Calculated properties

compound  symmetry  case  method  remark  result
Cu₂O(100) with 5.6×10¹⁴ cm⁻² bridging OH (copper native oxide model)  -  MoOCl4 adsorbed, 1.43 nm² of surface per supercell  optB88-vdW//r2SCAN+rVV10  not checked against measurements; an electron probably moves on adsorption  energy change on adsorption of the intact molecule (negative if bound) -2.34 eV
electron-impact ion-pair formation from gas-phase ZnH(NiPr₂) giving Zn(NiPr₂)⁺ and H⁻  -  -  r2SCAN-D4//ωB97X-D3(BJ)  not checked against measurements; a ground state's spin is unsure  reaction threshold energy from thermochemistry at 0 K 9.57 eV
polar orthorhombic Hf₀.₅Zr₀.₅O₂ (space group 29) with a cation-site Ti fraction of 6.25%  -  in-plane lattice fixed to the polar phase's (111) plane at -1% biaxial strain, most stable orientation of this phase, one Hf₁₅Zr₁₅Ti₂O₆₄ special quasirandom structure  r2SCAN+rVV10  -  effective coordination number of O 3.4; average bond length of O 2.120 Å
Ruddlesden-Popper Sr3Ti2O7  -  (001) film clamped to the lattice of LaNiO3, space group Ccce, the ideal Ruddlesden-Popper cell's axes a ≤ b, single domain at 0 K and fixed strain  DFT (PBEsol)  the same calculation in r2SCAN+rVV10 missed its lab check  average total (electronic + ionic) dielectric constant 59.8; out-of-plane static dielectric constant 37.1; static relative permittivity along the a axis 71.1; total (electronic + ionic) dielectric constant along b 71.1; static permittivity parallel to the c axis 37.1
gaseous Ru(CO)3  -  name: tricarbonylruthenium  binary-encounter-Bethe (BEB) theory on Hartree-Fock orbitals with an ωB97M-V threshold  not checked against measurements; Hartree-Fock's electronic state may differ from DFT's  electron-impact TICS at 8 eV 0.0110 Å²; electron-impact TICS at 10 eV 0.400 Å²; electron-impact TICS at 12 eV 1.12 Å²; electron-impact TICS at 15 eV 2.24 Å²; electron-impact TICS at 20 eV 4.27 Å²; electron-impact TICS at 30 eV 8.25 Å²
copper vacancy on the (331) face of fcc copper  -  bulk-truncated surface  DFT (PBEsol)  not checked against measurements  energy of formation relative to the bulk 0.31 eV
Ti₅Si₃  P6₃/mcm  Niᵢ diffusion  r2SCAN meta-GGA  not checked against measurements  activation energy for migration in the [001] direction 0.37 eV; migration barrier in all three dimensions 2.43 eV; solution energy at the highest saddle point, relative to bulk Ni 0.82 eV
TiN(111), with a full layer of F in the places of the next N  -  reaction F* + BuSH → SBu* + HF (BuSH = butanethiol), 0.93 nm² cell  r2SCAN+rVV10  this method missed its lab check on barriers  ΔE‡ (from the adsorbed state) 1.41 eV; E_TS relative to the separated reactants 0.96 eV
adsorbate-free anatase TiO₂(101)  -  ordered monolayer of the alcohol C8H18O (R-OH → RO* + H*, R = octyl, H* on a surface anion), 5.17 molecules/nm², 2 per cell  BEEF-vdW on rev-vdW-DF2 geometries  this kind of calculation missed its lab check; such changes were mostly too negative; protons moved, so the layer isn't quite the equation's product  ΔΦ (vacuum level shift, no band bending) -1.72 eV
C  Fd3̄m  Sc_{C} center  r2SCAN with HSE06 band edges  a charge may not be stable; this method missed its lab check  most positive thermodynamically stable charge state 2 e
gas-phase dissociative electron attachment e⁻ + Ir(EtCp)(C2H4) → Ir(C2H4)⁻ + EtCp  -  -  B2GP-PLYP-D3(BJ)//ωB97X-D3(BJ)  not checked against measurements; a ground state's spin is unsure  reaction threshold energy from thermochemistry at 0 K 3.75 eV
gaseous AlF3  -  name: aluminium trifluoride  ωB97M-V//ωB97X-D3(BJ)  -  Al 3s AO contribution to the excess-electron MO (optimized anion) 46 %; Al 3p AO contribution to the excess-electron MO (optimized anion) 27 %; F 2p AO contribution to the excess-electron MO (optimized anion) 13 %; fraction of the relaxed anion's excess-electron orbital outside the occupied free-atom shells 13 %; root-mean-square radius of the excess electron's orbital at the optimized anion geometry 1.9 Å
monoclinic HfO₂  P2₁/c  C_{O}–C_{O} center, defect charge -2, O sites with CN = 4 (host O–Hf 2.14–2.25 Å) and CN = 3 (host O–Hf 2.04–2.14 Å)  r2SCAN meta-GGA  -  atoms-in-molecules (AIM) charge of one oxygen atom 3.6 Å from the defect's center -1.30 e; atoms-in-molecules (AIM) charge of one oxygen atom 4.5 Å from the defect's center -1.30 e; atoms-in-molecules (AIM) charge of one oxygen atom 5.2 Å from the defect's center -1.35 e; atoms-in-molecules (AIM) charge of one oxygen atom 5.3 Å from the defect's center -1.34 e
Ga₂O₃ with an amorphous structure  -  Ga atom (bonded to 5 O; 3.93 Å from the defect) at an O vacancy holding one H (charge -1; as H on metal; the missing O was bonded to 4 Ga; nearest metals Ga at 1.9 Å, Ga at 2.1 Å, Ga at 2.2 Å, Ga at 2.3 Å and Ga at 3.2 Å)  LAK on r2SCAN geometries  such values missed their lab check; a learned potential made the glass; metals trap two of the electrons, and in HSE06 such forms are almost never as stable as charge +1  NQCC C_Q for Ga-71 17.4 MHz
amorphous In-Ga-Zn oxide (In:Ga:Zn = 2:1:3)  -  H atom (of a hydroxyl; nearest O at 1.009 and 1.60 Å; its O has Zn at 1.97 Å (which has 4 O), Ga at 2.18 Å (5 O), In at 2.26 Å (6 O)) at interstitial H (charge -1; as a hydroxyl; nearest metals Ga at 2.4 Å, Zn at 2.5 Å, Zn at 2.5 Å, In at 2.5 Å and Zn at 2.6 Å)  HSE06 on r2SCAN geometries  such values missed their lab check, which had only other elements; a learned potential made the glass; it may ionize in a larger cell; metals trap two of the electrons, and in HSE06 such forms are almost never as stable as charge +1; includes a lasting rearrangement of the glass  C_Q (e²qQ/h) of ²H 0.167 MHz; asymmetry parameter η of the electric field gradient tensor 0.06
interstitial C atom at the coincidence interface formed by the NiAl(110) and Ru(0001) surfaces  -  1 solute per 0.93 nm², 8:15 surface unit cell match, twist angle 30°, Ru strain -0.2% and -2.2%  DFT (PBEsol)  not checked against measurements; an idealized interface, with no sites tried inside the Ru  segregation energy at the most stable site, relative to an interstitial site in bulk NiAl (negative = favourable) -2.41 eV